Computed values

HSE06 predicts that K$_3$LaU$_2$S$_6$ (C2/m) has a computed smallest direct gap of 0.83 eV.

r2SCAN gives Y$_2$RhIr (P4/mmm) a width of the energy range where the principal components of Re ε differ in sign of 0.00 eV and a mean imaginary part of the interband dielectric function from 800 to 2500 nm of 38.

r2SCAN+U+rVV10 predicts that Cs$_2$Mn$_3$I$_8$ (C2/m) has a net magnetization of 0.00 μB per atom.

r2SCAN+U predicts that MnNbO$_4$ (Pm) has an elastic stiffness constant C$_{46}$ of 13.0 GPa.